Simulation summary

Q: What does M06-2X give for the v<sub>H</sub><sup>0</sup> defect (site 1 of 2) in monoclinic RbH<sub>4</sub>VO<sub>2</sub>F<sub>4</sub> in C2/c (24-atom cell)?
A: The computed E<sub>gap</sub> (HOMO-LUMO) is 7.102 eV, the total magnetization of the cell is 3 Bohr magnetons and the maximum spin magnetic moment on a single atom is 1.867 Bohr magnetons.